First-principles data

Ta2Si3 (C2/m, #12) by r²SCAN -> average distance from the Si site to its 12 nearest neighbors 2.780 Å